Computed values

Task: estimate the DFT-r2SCAN result for substitutional Mn on Si sites at the (101) twin boundary of MnP-type NiSi (substitutional at the most compressed Si site, one solute per 1.01 nm²) (remark: not checked against measurements).
Answer: E_seg relative to a substitutional site in bulk NiSi (negative if bound) -0.20 eV